First-principles data

| crystal | symmetry | case | theory | remark | result |
|---|---|---|---|---|---|
| C | Fd-3m | -2.4% uniaxial strain along [111] | DFT (r2SCAN) | - | strain energy 13.11 meV/atom; uniaxial stress (+ tensile, − compressive) -31.71 GPa |
| tantalum platinum silicide TaPtSi | P6₃mc | - | DFT (PBEsol) | doubtful | ρ(300 K) 101.6 micro-ohm cm |